Within PBE0-D3(BJ)/SMD//B3LYP-D4, HF/HCl-induced Si–N scission in Si(CH3)3-NHSiH3 (a cluster mimicking SiCN) in aqueous medium (extra explicit H2O: 3, etchant: 1 mol/L, preassociated, pathway: direct, no adduct) (remark: this method missed its lab check; the change with temperature is unreliable; ωB97M-V's Si-N barriers are far below those from measured etch rates) is found to have a common logarithm of the transition-state theory (TST) rate per bond per second with 1 molar pre-associated etchant at 80 °C of 6.1.
Within PBE0-D3(BJ)/SMD//B3LYP-D4, the cleavage of the Hf–O bond by aqueous OH⁻ in the Hf(OH)3-OHf(OH)3 cluster model of HfO2 (6 more waters included explicitly, 1 mol dm⁻³ etchant, proceeds by hydrolysis) (remark: this method missed its lab check; the change with temperature is unreliable; the metal has fewer neighbors than in many solids, so may react far more easily than its film; the metal may hold too few waters; ωB97M-V's barriers on metals are below measured ones; forms with a further bridge, which can be much lower, were left out) is found to have a common logarithm of the transition-state theory (TST) rate per bond per second in 1 molar etchant at 80 °C of 5.4.